Simulation summary

tetragonal Li2CN2 in #139, (001) biaxial strain, ε = -1.5%
functional: DFT (PBEsol)
out-of-plane strain ε_⊥ for the (001) orientation: 0.933 %

rutile SnO2 in P42/mnm, +4.5% biaxial strain in the (001) plane
functional: DFT (PBEsol)
out-of-plane strain ε_⊥ for the (001) orientation: -2.640 %

TiCd in P4/nmm, +3% biaxial strain in the (001) plane
functional: DFT (PBEsol)
out-of-plane strain ε_⊥ for the (001) orientation: -3.500 %